Formula	Symmetry	Case	Theory	Remark	Result
Hf₃TaSe₈	#164	point defect Taᵢ×, relative to the pure elements, supercell of 36 atoms	MACE-MPA-0 (machine-learned potential)	doubtful: it includes the strain energy of another functional's geometry	energy of formation 0.76 eV
Hf₆VC₇	#12	point defect Vac_Hf× (site 3 of 3), 42 atoms per supercell	optB88-vdW	doubtful: the average over energy may be far from the value at the Fermi level itself, and can even change the other way	DOS near E_F (about ±0.4 eV) 0.233 states/eV per atom
MgZr₂Sn	#139	point defect Mg_Zr×, 36 atoms per supercell	HSEsol	-	DOS near E_F (about ±0.4 eV) 0.515 states/eV per atom
Pt₂AuCu	#194	-	HISS	-	DOS near E_F (about ±0.4 eV) 0.327 states/eV per atom
MoCo₅(10-10) slab	#189	film 11.3 angstroms in thickness	vdW-DF2	doubtful: it includes the strain energy of another functional's geometry	E_surf 2.19 J m⁻²
Hf5TaC4N2	P-3m1	Na substituting for Hf (site 3 of 3), 1 in 15	PET-OMAD-S (machine-learned potential)	-	substitution energy 4.25 eV
Ga2Al3P4As	Imm2	neutral Al vacancy (site 1 of 3), 30-atom cell	MS-B86bl	-	calculated largest energy gap near the Fermi level 1.270 eV; calculated ε(lowest unoccupied) − ε(highest occupied) 0.000 eV
YHf₂Zr₃N₆(100) slab	#12	film 6.9 angstroms in thickness	HISS	-	calculated energy band gap 0.00 eV
KIrS₂	#166	point defect Sᵢ×, 28 atoms per supercell	evGW0@r2SCAN	-	calculated largest energy gap near the Fermi level 2.295 eV; calculated ε(lowest unoccupied) − ε(highest occupied) 2.295 eV
Ti₆Nb₃Fe₂Co	#65	-	r2SCAN meta-GGA	-	net magnetic moment μ 0.12 μ_B/atom
Ga₂S₂Te	#109	point defect Ti_Ga, 1 out of 12	r2SCAN+D3(BJ)	-	net spin magnetic moment per cell 1 Bohr magnetons; largest local spin magnetic moment μ_spin 0.806 Bohr magnetons
TaIr₇	#225	point defect Cᵢ×, 32-atom host supercell, Ta-rich regime	r2SCAN+SOC	doubtful: it includes the strain energy of another functional's geometry	energy of formation 2.16 eV
Rh₂PtNi	#123	point defect Fe_Ni, 1 out of 8	r2SCAN+rVV10	-	DOS near E_F (about ±0.4 eV) 1.101 states/eV per atom; spin polarization P close to the Fermi level -30.72 %; net spin magnetic moment per cell 19.71 Bohr magnetons; largest local spin magnetic moment μ_spin 3.392 Bohr magnetons
Mg₆Pt₅Ag	#10	-	GGA-PBEsol	-	calculated energy band gap 0.00 eV
NaCaLaF₆	#143	point defect Y_La, 1 out of 6	r2SCAN+D3(BJ)	-	substitution energy -0.16 eV
Ba₂SrS₃	-	slab model of the (100) surface, parent-cubic {110} orientation, with a thickness of about 11 Å	HSE06 hybrid DFT	-	IP 4.30 eV